DFT results

Formula & Space group & Case & Method & Remark & Result & experiment \\
\hline
zinc sulphide & Cm & C$_{\mathrm{S}}$ (site 4 of 5), 1-in-20 replacement & PET-OMat-S (machine-learned potential) & - & energy of substitution 5.74 eV & - \\
Cd5SeTe4 & I-4m2 & (100) surface, 6.8 Å film & HSE03 & - & electron affinity χ 3.76 eV & - \\
CoPt3 & Pm-3m & - & DFT-LDA & - & electronic density of states near the Fermi level (within about 0.4 eV) 1.390 states/eV per atom; spin polarization P close to the Fermi level -41.61 %; maximum atom-resolved spin moment 1.743 Bohr magnetons & ordered moment = 1.64 μB (Cu3Au type, for Co, atomically ordered) \\
GaRh$_3$La$_2$Si$_4$ & P-4m2 & neutral Va$_{\mathrm{Rh}}$ (5-fold site), 30-atom supercell, elemental reference states & DFT (PBEsol) & - & formation energy 2.37 eV & - \\
Nb$_2$Ta$_6$Ti & P-3m1 & Hf$_{\mathrm{Nb}}$, 1-in-8 replacement & MS-B86bl & - & electronic density of states near the Fermi level (within about 0.4 eV) 1.385 states/eV per atom & - \\
Ti$_3$HfCN$_2$ & P1 & - & DFT (PBEsol) & - & average volume per atom 11.4 Å^3/atom & - \\
Ga6PAs5 & C2 & - & HSE06 hybrid DFT & - & mean interatomic distance between arsenic and its 4 nearest neighbouring atoms 2.457 Å & - \\
FeCo2NiSe6 & R3 & Cd substituting for Co (site 1 of 2), 1 in 6 & HISS & - & electronic density of states near the Fermi level (within about 0.4 eV) 0.212 states/eV per atom; spin polarization P close to the Fermi level 71.34 %; total magnetic moment per cell 9.239 Bohr magnetons; maximum atom-resolved spin moment 3.887 Bohr magnetons & - \\
Al$_2$W$_3$NbN$_6$ & P1 & neutral Va$_{\mathrm{N}}$ (site 4 of 4), 36-atom supercell, elemental reference states & PET-OMat-S (machine-learned potential) & - & formation energy 2.20 eV & - \\
A15 Nb$_3$Si & Pm-3n & Pb$_{\mathrm{Si}}$, 1-in-16 replacement & HSE06 hybrid DFT & - & electronic density of states near the Fermi level (within about 0.4 eV) 0.798 states/eV per atom & - \\
Ni$_2$CoFe$_2$ & R-3m & - & DFT (PBEsol) & - & c$_{13}$ 104.0 GPa; c$_{33}$ 387.1 GPa; c$_{44}$ 57.91 GPa; maximum atom-resolved spin moment 2.349 Bohr magnetons; ν$_H$ 0.329; longitudinal wave velocity of the polycrystalline aggregate 5.439 km/s & - \\
Mg2HgS3 & Fdd2 & Sb substituting for Hg, 1 in 4 & HSE06 hybrid DFT & doubtful: it includes the strain energy of another functional's geometry & energy of substitution 1.79 eV & - \\
RuBe$_2$ & P6$_3$/mmc & - & r2SCAN+SOC & - & electronic density of states near the Fermi level (within about 0.4 eV) 0.603 states/eV per atom & - \\
PdV$_4$ & Fmmm & (010) surface plane, film thickness 4.2 Å & HSE06 hybrid DFT & - & electron work function 4.70 eV & - \\
Sr2Zn4GaSn3 & P-4m2 & neutral Sr vacancy, 30-atom cell, from the pure elements & r2SCAN meta-GGA & doubtful: it includes the strain energy of another functional's geometry & formation energy 3.01 eV & - \\
cubic calcium fluoride & - & (311) surface plane, film thickness 21.2 Å & r2SCAN+D4 & - & VBM depth below vacuum 7.65 eV & CaF2 (Fm-3m): ionisation energy = 11.96 eV (printed as work function, counted from valence band top) \\